First-principles data

[PBEsol] Cu3Au-type Ni3In, +2.4% uniaxial deformation along [001]: magnetic moment per atom = 0.17 Bohr magnetons per atom
[mBEEF] hexagonal KSrSb (potassium strontium antimonide) (space group P6_3/mmc, hexagonal): E_f = -0.87 eV atom⁻¹
[SG4] orthorhombic MgGa2O4 (magnesium gallium oxide) (space group Cmcm, orthorhombic): min. optical phonon freq. at Γ (imag. as negative) = 51.65 cm⁻¹
[rVV10] tetragonal Pt-Cu-Al compound PtCuAl2 (space group I4/mmm, tetragonal): volume = 14.3 Å3/atom
[PBEsol] tetragonal Ir-In compound IrIn2 (space group I4/mcm, tetragonal) (remark: without LO-TO splitting): highest-frequency Γ mode without LO–TO splitting = 202 cm⁻¹
[PBEsol] WMoRu2 (space group P4/mmm): incompressibility = 316 GPa
[TASK] NaCuHgSiSSe3 (space group P1): electron effective mass m* = 0.21 m₀
[optB88-vdW] cubic CsRbV2N4 (cesium rubidium vanadium nitride) (space group F-43m, cubic): E_f = -1.03 eV atom⁻¹
[rVV10] rhombohedral SnHfS4 (tin hafnium sulfide) (space group R3m, rhombohedral): hole effective mass mh* harmonically averaged over directions = 0.524 m₀
[AM05] Cd3Zn2S4Te (space group R3m): E_f = -0.55 eV atom⁻¹
[PET-OMat-S (machine-learned potential)] tetragonal Ti2RhSi2 (titanium rhodium silicide) (space group P4/mbm, tetragonal): incompressibility = 168 GPa
[r²SCAN] monoclinic Cs3LaIn2S6 (cesium lanthanum indium sulfide) (space group Cm, monoclinic): E_f = -1.42 eV atom⁻¹
[PBEsol] tetragonal TlHCl (space group I4/mmm, tetragonal): C11 = 17.23 GPa, C12 = 11.17 GPa, C13 = -2.22 GPa, C33 = 6.06 GPa, C44 = -0.23 GPa
[rev-vdW-DF2] orthorhombic Al3GaPSb3 (space group Amm2, orthorhombic) (remark: doubtful: it includes the strain energy of another functional's geometry): E_f = -0.19 eV atom⁻¹
[GW (G0W0@PBE)] 2H-NbS2: computed band gap Eg = 0.00 eV [experiment: band gap 0 eV (2H, a metal, no gap)]
[LDA (VWN)] tetragonal Hf-Ti compound HfTi3 (space group P4/mmm, tetragonal): DOS near EF (about ±0.2 eV) = 1.729 states/eV per atom, average electron speed at the Fermi level = 3.294 10⁵ m/s
[mTASK] tetragonal Hf4TaW3Si4 (hafnium tantalum tungsten silicide) (space group I-42m, tetragonal), (001) biaxial strain, ε = -2.25%: computed band gap Eg = 0.00 eV
[PBEsol] tetragonal CsNaMg2P2 (cesium sodium magnesium phosphide) (space group P4mm, tetragonal) (remark: doubtful): one-third of the trace of the high-frequency dielectric tensor = 6.751, orientationally averaged refractive index in the long-wavelength limit = 2.598
[DD-PBE0] Ca2PF (space group Pmmn): computed minimum direct band gap = 2.216 eV
[PBEsol] tetragonal Al4CN2O (space group I-42m, tetragonal) (remark: without LO-TO splitting): highest-frequency Γ mode without LO–TO splitting = 818 cm⁻¹
[LDA] hexagonal Zr2S (zirconium sulfide) (space group P6_3/mmc, hexagonal), -1.5% uniaxial deformation along [0001]: DOS near EF (about ±0.2 eV) = 0.385 states/eV per atom, E_strain = 2.865 meV per atom, uniaxial stress (tension positive) = -3.433 GPa
[OFR2] InGa3AsBi3 (space group R3m), on the lattice of InGa3AsSb3: DOS near EF (about ±0.2 eV) = 0.105 states/eV per atom
[PBEsol] rhombohedral CsYSeTe (space group R3m, rhombohedral): C33 = 68.27 GPa, C44 = 16.87 GPa, polycrystalline Poisson's ratio ν (Hill average) = 0.268, speed of sound (longitudinal, polycrystalline) = 3.324 km/s, vt (polycrystal) = 1.871 km/s, Debye temperature ΘD from the average sound velocity = 190.3 K
[r²SCAN+SOC] orthorhombic CdPbSnSe2Te (space group Imm2, orthorhombic): DOS near EF (about ±0.4 eV) = 0.091 states/eV per atom
[GW (G0W0@r²SCAN)] InBN2 (space group I-42d): computed band gap Eg = 3.00 eV
[SOGGA] cubic RhNiP (rhodium nickel phosphide) (space group F-43m, cubic): E_f = -0.69 eV atom⁻¹
[PET-OMAD-S (machine-learned potential)] tetragonal YCuS2 (yttrium copper sulfide) (space group P-42_1m, tetragonal): VRH shear modulus G = 30.50 GPa, Young's modulus (Voigt–Reuss–Hill average) = 81.38 GPa, C11 = 119.1 GPa, C12 = 72.11 GPa, C13 = 62.13 GPa, C33 = 108.6 GPa
[r²SCAN] orthorhombic Y-Au-Cu compound Y2AuCu (space group Amm2, orthorhombic): resistivity ρ at 300 K = 34.7 μΩ·cm
[TM] RhCu2In (space group P4/mmm): E_f = -0.19 eV atom⁻¹
[LDA] orthorhombic GaO (gallium oxide) (space group Imm2, orthorhombic), +1% axial strain along [010] at fixed cross-section: computed minimum direct band gap = 1.499 eV
[HSE06] tetragonal Ba3BeN2O (space group P4/mmm, tetragonal) (remark: without LO-TO splitting): highest-frequency Γ mode without LO–TO splitting = 1206 cm⁻¹
[r²SCAN] AlGaN2 (space group R3m): min. optical phonon freq. at Γ (imag. as negative) = 117.8 cm⁻¹